Q: What does r²SCAN give for Mg2InRuO6 [R3]?
A: The calculated E_g is 1.39 eV.